First-principles data

DFT (r2SCAN) run on intermetallic La4Mg3Rh2 (space group P2/m, monoclinic) finished: reflectance at 450 nm = 49 %, reflectance at 550 nm = 55 %, reflectance at 633 nm = 58 %, reflectance at 650 nm = 57 %
DFT (r2SCAN) run on Ba2MgO6Sb (space group Fm-3m, cubic) finished: reflectance at 450 nm = 7 %, reflectance at 550 nm = 5 %, reflectance at 633 nm = 2 %, reflectance at 650 nm = 2 %
DFT (r2SCAN) run on intermetallic ZnGaAl14 (space group Amm2, orthorhombic) finished: reflectance at 450 nm = 92 %, reflectance at 550 nm = 92 %, reflectance at 633 nm = 92 %, reflectance at 650 nm = 92 %
DFT (r2SCAN) run on Tb2MgGe2 (space group P4/mbm) finished: reflectance at 450 nm = 47 %, reflectance at 550 nm = 48 %, reflectance at 633 nm = 46 %, reflectance at 650 nm = 46 %
DFT (r2SCAN) run on scandium zirconium titanium nitride (ScZr2Ti3N6) (space group C2/m, monoclinic) finished: reflectance at 450 nm = 17 %, reflectance at 550 nm = 68 %, reflectance at 633 nm = 82 %, reflectance at 650 nm = 83 %
DFT (r2SCAN) run on intermetallic Ti2AgZn (space group P4/mmm, tetragonal) finished: reflectance at 450 nm = 53 %, reflectance at 550 nm = 51 %, reflectance at 633 nm = 50 %, reflectance at 650 nm = 50 %
DFT (r2SCAN) run on intermetallic Nb6Mn5Ru (space group Immm, orthorhombic) finished: reflectance at 450 nm = 61 %, reflectance at 550 nm = 63 %, reflectance at 633 nm = 63 %, reflectance at 650 nm = 62 %
DFT (r2SCAN) run on intermetallic CaRh2Sn (space group P4/mmm, tetragonal) finished: reflectance at 450 nm = 46 %, reflectance at 550 nm = 60 %, reflectance at 633 nm = 55 %, reflectance at 650 nm = 54 %
DFT (r2SCAN) run on intermetallic Zr3RhPt2Al3 (space group P-62m, hexagonal) finished: reflectance at 450 nm = 50 %, reflectance at 550 nm = 55 %, reflectance at 633 nm = 58 %, reflectance at 650 nm = 57 %
DFT (r2SCAN) run on intermetallic ZrNiGa (space group P-62m, hexagonal) finished: reflectance at 450 nm = 53 %, reflectance at 550 nm = 55 %, reflectance at 633 nm = 57 %, reflectance at 650 nm = 57 %
DFT (r2SCAN) run on Sc6SeSi2Te3 (space group C2/m, monoclinic) finished: reflectance at 450 nm = 36 %, reflectance at 550 nm = 36 %, reflectance at 633 nm = 41 %, reflectance at 650 nm = 42 %
r²SCAN+rVV10 run on AsGePSn (space group P3m1, trigonal) finished: reflectance at 450 nm = 56 %, reflectance at 550 nm = 53 %, reflectance at 633 nm = 50 %, reflectance at 650 nm = 51 %
DFT (r2SCAN) run on intermetallic Y4MgPd5 (space group P4/mmm, tetragonal) finished: reflectance at 450 nm = 40 %, reflectance at 550 nm = 50 %, reflectance at 633 nm = 59 %, reflectance at 650 nm = 62 %
DFT (r2SCAN) run on yttrium rhodium silicide (YRhSi2) (space group Cmcm, orthorhombic) finished: reflectance at 450 nm = 43 %, reflectance at 550 nm = 47 %, reflectance at 633 nm = 50 %, reflectance at 650 nm = 51 %
DFT (r2SCAN) run on SrSn8 (space group I4/mmm) finished: reflectance at 450 nm = 78 %, reflectance at 550 nm = 76 %, reflectance at 633 nm = 75 %, reflectance at 650 nm = 74 %
DFT (r2SCAN) run on calcium copper silicide (Ca3Cu2Si4) (space group C2/m, monoclinic) finished: reflectance at 450 nm = 39 %, reflectance at 550 nm = 41 %, reflectance at 633 nm = 39 %, reflectance at 650 nm = 39 %